Simulation summary

When H elimination from adsorbed cyclo[C(CH<sub>2</sub>CH<sub>3</sub>)(SiH<sub>2</sub>)CHCHCHCH] to adsorbed cyclo[C(CH<sub>2</sub>CH<sub>3</sub>)(SiH)CHCHCHCH] plus adsorbed H on the Si-terminated NiSi<sub>2</sub>(111) surface is calculated with harmonic transition-state theory on RPBE//rev-vdW-DF2, the decadic logarithm of the forward rate coefficient in s⁻¹ at 200 °C is 10.0, the decadic logarithm of the forward rate coefficient in s⁻¹ at 300 °C is 10.6, the decadic logarithm of the forward rate coefficient in s⁻¹ at 400 °C is 11.0 and the log10 of the reverse rate constant in s⁻¹ at 300 °C, per site at unit coverages is 7.4.
When the reaction Rh(acac)(cod)* → Rh(cyclo[CH2CH2CHCHCH2CHCHCH])(acac)* + H* on Rh(111) precovered with 10.2 Si per nm² (1.57 nm² cell, acac: acetylacetonate, cod: 1,5-cyclooctadiene) is calculated with harmonic transition-state theory on r²SCAN+rVV10//rev-vdW-DF2 (remark: the same calculation in rev-vdW-DF2 missed its lab check on clean surfaces' barriers; a bond is so stretched that an adsorbate may be little more than its pieces; an adsorbed state may be short-lived; the barrier may be far too high, as the path may not begin at the reactant's lowest pose; the surface itself rearranges; only an estimate, as no saddle converged; the slab's lower magnetic state isn't used; may be too fast, as any rise to the separated fragments isn't counted), the decadic logarithm of the forward rate coefficient in s⁻¹ at 200 °C is 0.4, the decadic logarithm of the forward rate coefficient in s⁻¹ at 300 °C is 2.6 and the decadic logarithm of the forward rate coefficient in s⁻¹ at 400 °C is 4.2.
We ran harmonic transition-state theory on optB88-vdW//rev-vdW-DF2 on Co(CH<sub>3</sub>N(CH<sub>2</sub>)CH<sub>2</sub>CH<sub>2</sub>N(CH<sub>3</sub>)CH<sub>3</sub>)Cl<sub>2</sub>* → CoCl<sub>2</sub>* + CH<sub>3</sub>N(CH<sub>2</sub>)CH<sub>2</sub>CH<sub>2</sub>N(CH<sub>3</sub>)CH<sub>3</sub>* on the Si-terminated CoSi<sub>2</sub>(111) surface (remark: the same calculation in rev-vdW-DF2 missed its lab check on barriers; the saddle has no imaginary mode on a rigid slab; the saddle is mainly another motion than the bond's breaking) and found that its decadic logarithm of the forward rate coefficient in s⁻¹ at 200 °C is 10.9, its decadic logarithm of the forward rate coefficient in s⁻¹ at 300 °C is 11.3, its decadic logarithm of the forward rate coefficient in s⁻¹ at 400 °C is 11.5 and its log10 of the reverse rate constant in s⁻¹ at 300 °C, per site at unit coverages is 8.4.
We ran harmonic transition-state theory on r²SCAN+rVV10//rev-vdW-DF2 on the reaction Al(N(CH3)2)(CH3)2* → Al(N(CH3)2)(CH3)* + CH3* on Al/Sc-terminated Al3Sc(111) (remark: the same calculation in rev-vdW-DF2 missed its lab check on barriers) and found that its decadic logarithm of the forward rate coefficient in s⁻¹ at 200 °C is 7.6, its decadic logarithm of the forward rate coefficient in s⁻¹ at 300 °C is 8.6, its decadic logarithm of the forward rate coefficient in s⁻¹ at 400 °C is 9.2, its log10 of the reverse rate constant in s⁻¹ at 300 °C, per site at unit coverages is 6.4 and its common logarithm of the reaction probability per molecule striking the surface from the gas at 300 °C is 0.0.
When the reaction NH3* → NH2* + H* on Ir(111) precovered with 13.6 F per nm² (1.03 nm² cell) is calculated with harmonic transition-state theory on r²SCAN+rVV10//rev-vdW-DF2 (remark: the same calculation in rev-vdW-DF2 missed its lab check on clean surfaces' barriers), the decadic logarithm of the forward rate coefficient in s⁻¹ at 200 °C is -10.1, the decadic logarithm of the forward rate coefficient in s⁻¹ at 300 °C is -6.0, the decadic logarithm of the forward rate coefficient in s⁻¹ at 400 °C is -3.1 and the log10 of the reverse rate constant in s⁻¹ at 300 °C, per site at unit coverages is 5.8.
We ran harmonic transition-state theory on optB88-vdW//rev-vdW-DF2 on CH<sub>2</sub>CHCH<sub>2</sub>* dissociation to CH<sub>2</sub>CHCH* + H* at the (111) surface of nickel (remark: the same calculation in rev-vdW-DF2 missed its lab check on barriers) and found that its decadic logarithm of the forward rate coefficient in s⁻¹ at 200 °C is 7.8, its decadic logarithm of the forward rate coefficient in s⁻¹ at 300 °C is 8.7, its decadic logarithm of the forward rate coefficient in s⁻¹ at 400 °C is 9.4 and its log10 of the reverse rate constant in s⁻¹ at 300 °C, per site at unit coverages is 8.5.
We ran harmonic transition-state theory on optB88-vdW//rev-vdW-DF2 on the reaction WOCl4* → WCl4* + O* on Si-terminated tetragonal WSi2(112) (remark: the same calculation in rev-vdW-DF2 missed its lab check on barriers; the surface itself rearranges; a lower path, on which other bonds change too, may exist; a reactant or product has no intact minimum) and found that its decadic logarithm of the forward rate coefficient in s⁻¹ at 200 °C is 0.8, its decadic logarithm of the forward rate coefficient in s⁻¹ at 300 °C is 2.9, its decadic logarithm of the forward rate coefficient in s⁻¹ at 400 °C is 4.3 and its common logarithm of the reaction probability per molecule striking the surface from the gas at 300 °C is 0.0.
When the reaction MoHCp(CO)* → MoH(CO)* + (Cp)* on Mo(110) is calculated with harmonic transition-state theory on RPBE//rev-vdW-DF2 (remark: the barrier may be too low, as DFT didn't follow the whole path; a much lower path may exist), the decadic logarithm of the forward rate coefficient in s⁻¹ at 200 °C is -9.3, the decadic logarithm of the forward rate coefficient in s⁻¹ at 300 °C is -5.6, the decadic logarithm of the forward rate coefficient in s⁻¹ at 400 °C is -2.9 and the log10 of the reverse rate constant in s⁻¹ at 300 °C, per site at unit coverages is -0.1.
When the reaction CH<sub>3</sub>OH* + Cl* → CH<sub>3</sub>O* + HCl* on the W(110) surface is calculated with harmonic transition-state theory on optB88-vdW//rev-vdW-DF2 (remark: the same calculation in rev-vdW-DF2 missed its lab check on barriers), the log10 of the site-normalized forward rate constant in s⁻¹ at unit coverages, 200 °C is 1.6, the log10 of the site-normalized forward rate constant in s⁻¹ at unit coverages, 300 °C is 3.9, the log10 of the site-normalized forward rate constant in s⁻¹ at unit coverages, 400 °C is 5.5 and the log10 of the reverse rate constant in s⁻¹ at 300 °C, per site at unit coverages is 9.8.
When the reaction Ti(N(CH3)2)2(NH3)Cl* → Ti(N(CH3)2)2(HCl)(NH2)* on N/Ti-terminated TiN(100) is calculated with harmonic transition-state theory on r²SCAN+rVV10//rev-vdW-DF2 (remark: the same calculation in rev-vdW-DF2 missed its lab check on barriers), the decadic logarithm of the forward rate coefficient in s⁻¹ at 200 °C is -4.1, the decadic logarithm of the forward rate coefficient in s⁻¹ at 300 °C is -0.9 and the decadic logarithm of the forward rate coefficient in s⁻¹ at 400 °C is 1.3.
We ran harmonic transition-state theory on rev-vdW-DF2 on CCN(a) → CN(a) + C(a), TaSi<sub>2</sub>(10-12), Si termination (remark: this method missed its lab check on barriers; the surface itself rearranges) and found that its decadic logarithm of the forward rate coefficient in s⁻¹ at 200 °C is -0.6, its decadic logarithm of the forward rate coefficient in s⁻¹ at 300 °C is 1.7, its decadic logarithm of the forward rate coefficient in s⁻¹ at 400 °C is 3.4 and its log10 of the reverse rate constant in s⁻¹ at 300 °C, per site at unit coverages is 7.3.
We ran harmonic transition-state theory on RPBE//rev-vdW-DF2 on the reaction EtCpH* → (EtCp)* + H* on Al/Ir-terminated IrAl(110) (EtCpH: 1-ethylcyclopentadiene) and found that its decadic logarithm of the forward rate coefficient in s⁻¹ at 200 °C is 2.9, its decadic logarithm of the forward rate coefficient in s⁻¹ at 300 °C is 4.7, its decadic logarithm of the forward rate coefficient in s⁻¹ at 400 °C is 6.0, its log10 of the reverse rate constant in s⁻¹ at 300 °C, per site at unit coverages is 2.8 and its common logarithm of the reaction probability per molecule striking the surface from the gas at 300 °C is -9.7.
When the reaction cyclo[C(C)CCHC(CC)CHCH]* → CCHC(CC)CHCHCC* on Ru(0001) precovered with 9.8 O per nm² (in-plane cell area 1.02 nm²) is calculated with harmonic transition-state theory on rev-vdW-DF2 (remark: this method missed its lab check on clean surfaces' barriers; the layer rearranges into a higher form than its reference, and a lower one may exist), the decadic logarithm of the forward rate coefficient in s⁻¹ at 200 °C is 1.1, the decadic logarithm of the forward rate coefficient in s⁻¹ at 300 °C is 3.4 and the decadic logarithm of the forward rate coefficient in s⁻¹ at 400 °C is 5.0.
We ran harmonic transition-state theory on rev-vdW-DF2 on the reaction CH3N(CH2)CH2CHN(C)CH3* → CH3N(C)CHCH2N(CH2)CH2* + H* on Al/Co-terminated CoAl(110) (remark: this method missed its lab check on barriers) and found that its decadic logarithm of the forward rate coefficient in s⁻¹ at 200 °C is 7.5, its decadic logarithm of the forward rate coefficient in s⁻¹ at 300 °C is 8.5, its decadic logarithm of the forward rate coefficient in s⁻¹ at 400 °C is 9.2 and its log10 of the reverse rate constant in s⁻¹ at 300 °C, per site at unit coverages is 5.2.
When AlH(CH<sub>3</sub>)Br_ad → AlH(CH<sub>3</sub>)_ad + Br_ad on Al-terminated γ-TiAl (110) is calculated with harmonic transition-state theory on rev-vdW-DF2 (remark: this method missed its lab check on barriers), the decadic logarithm of the forward rate coefficient in s⁻¹ at 200 °C is 11.1, the decadic logarithm of the forward rate coefficient in s⁻¹ at 300 °C is 11.4, the decadic logarithm of the forward rate coefficient in s⁻¹ at 400 °C is 11.6, the log10 of the reverse rate constant in s⁻¹ at 300 °C, per site at unit coverages is 12.0 and the common logarithm of the reaction probability per molecule striking the surface from the gas at 300 °C is 0.0.
We ran harmonic transition-state theory on RPBE//rev-vdW-DF2 on the reaction Al(C2H5)3I* → Al(C2H5)2I* + C2H5* on Al-terminated θ-CuAl2(001) (remark: the saddle is mainly another motion than the bond's breaking) and found that its decadic logarithm of the forward rate coefficient in s⁻¹ at 200 °C is 8.0, its decadic logarithm of the forward rate coefficient in s⁻¹ at 300 °C is 8.7, its decadic logarithm of the forward rate coefficient in s⁻¹ at 400 °C is 9.2 and its log10 of the reverse rate constant in s⁻¹ at 300 °C, per site at unit coverages is 4.2.